First-principles data

When monoclinic Hg₄ZnMgSe₄Te₂ (Cm, #8) (P = 2 GPa) is calculated with PET-MAD-S 1.6 (machine-learned potential), the minimum optical phonon frequency ω_min at the Γ point (imaginary modes negative) is 18.06 cm-1.
We ran DFT (PBEsol) on hexagonal WH (P6₃/mmc, #194) (-4.5% biaxial strain parallel to (0001), zero out-of-plane strain) and found that its minimum optical phonon frequency ω_min at the Γ point (imaginary modes negative) is 161.3 cm-1.